zincblende GaAs, Be_Ga-Sn_Ga associate, charge 0, atom: Sn with 4 As at 2.60 to 2.61 Å, part of the defect by r²SCAN => ground-state Bader charge of Sn 0.80 e
ScAl (space group Pm-3m), Sn migration by the vacancy mechanism, starting from Sn on Sc's site and a vacancy of Sc, whose lowest pair has Sn moved to Al's site by r²SCAN => Bader charge of Sn in the lowest-energy configuration -1.53 e, Sn magnetic moment in the lowest-energy configuration 0 μ_B, ΔV_rel (ground state) -10.7 Å³, closest Sn-Sc contact in the lowest-energy structure 2.91 angstrom, closest Sn-Al contact in the lowest-energy structure 2.96 angstrom